{"compound": "C6H2N2S2", "space_group": "P-1", "method": "r²SCAN+rVV10", "electron DOS mass mde [m_0]": 4.6, "effective density of states for electrons at T = 300 K [cm^-3]": 2.5e+20, "spacing of the two lowest CBs [eV]": 0.30, "mh* [m_0]": 3.5, "effective hole mass for density of states calculations [m_0]": 4.4, "hole effective density of states (Nv) at 300 K [cm^-3]": 2.3e+20}